With GGA-PBEsol, we obtain for Na₂YSbTe₄ (P2/m) a bulk modulus of 31 GPa.